First-principles data

When VPdTe₄ (Cm) is calculated with MS0, the electronic density of states near the Fermi level (within about 0.2 eV) is 0.413 states/eV per atom, the electron spin polarization in an energy window around E_F is 2.97 % and the largest on-site spin moment is 1.458 Bohr magnetons.
When the (100) surface of CaZn₃Al (I4mm) (d_slab = 4.2 Å) is calculated with LDA, the electronic density of states near the Fermi level (within about 0.2 eV) is 0.576 states/eV per atom.
We ran r²SCAN on the (110) surface of Fe3GaAl2 (P4/mmm) (8.1 Å film) and found that its electronic density of states near the Fermi level (within about 0.2 eV) is 0.564 states/eV per atom, its electron spin polarization in an energy window around E_F is -27.12 % and its largest on-site spin moment is 2.625 Bohr magnetons.
We ran GGA-PBEsol on Pd₃AuZn₄ (P4/mmm) and found that its electronic density of states near the Fermi level (within about 0.2 eV) is 0.281 states/eV per atom.
We ran GGA-PBEsol on the (101̄0) surface of MgYAl (P6₃/mmc) (d_slab = 4.4 Å) and found that its electronic density of states near the Fermi level (within about 0.2 eV) is 1.093 states/eV per atom.
When the (010) surface of In₄GaTe₃Se₂ (R3m) (d_slab = 8.4 Å) is calculated with LDA, the electronic density of states near the Fermi level (within about 0.2 eV) is 0.281 states/eV per atom.
When the (100) surface of BaSn₂Ge₂ (I4/mmm) (d_slab = 7.4 Å) is calculated with GGA-PBEsol (remark: doubtful), the electronic density of states near the Fermi level (within about 0.2 eV) is 0.488 states/eV per atom.
We ran LDA on the (100) surface of Sn₅Se₅S (C2/m) (d_slab = 18.3 Å) and found that its electronic density of states near the Fermi level (within about 0.2 eV) is 0.459 states/eV per atom.
When a (100) film of Ta6Ru5Rh (about 12 Å thick ({110} on the underlying tetragonal axes), with Fe for the outermost Ru) is calculated with r²SCAN, the electronic density of states near the Fermi level (within about 0.2 eV) is 0.831 states/eV per atom, the electron spin polarization in an energy window around E_F is -12.57 % and the largest on-site spin moment is 2.068 Bohr magnetons.
When the (100) surface of Rh₃Cu (I4/mmm) (d_slab = 7.5 Å) is calculated with HSE03, the electronic density of states near the Fermi level (within about 0.2 eV) is 1.011 states/eV per atom.
When the (110) surface of Pd₄SiP (I4₁/amd) (d_slab = 4.0 Å) is calculated with r²SCAN, the electronic density of states near the Fermi level (within about 0.2 eV) is 0.501 states/eV per atom.
When the (001) surface of BaPt₄In₆ (I4̄2m) (d_slab = 5.0 Å) is calculated with HSE06, the electronic density of states near the Fermi level (within about 0.2 eV) is 0.440 states/eV per atom.
We ran MS-PBEl on Li₂CdSb (Fm3̄m) and found that its electronic density of states near the Fermi level (within about 0.2 eV) is 0.268 states/eV per atom.
When the (110) surface of SrLaCoH₆ (F4̄3m) (d_slab = 7.7 Å) is calculated with rMS-RPBEl, the electronic density of states near the Fermi level (within about 0.2 eV) is 0.194 states/eV per atom, the electron spin polarization in an energy window around E_F is 96.76 % and the largest on-site spin moment is 1.248 Bohr magnetons.
When a (001)-oriented slab of Ca₂PtAs₂ (thickness: approx. 10 Å, indexing: ordered cell, substitution: Sb for outermost As) is calculated with SG4, the electronic density of states near the Fermi level (within about 0.2 eV) is 0.500 states/eV per atom.
When the (110) surface of Zr₄PdAu (P4/mmm) (d_slab = 9.3 Å) is calculated with r2SCAN+D3(BJ)-ATM, the electronic density of states near the Fermi level (within about 0.2 eV) is 1.105 states/eV per atom.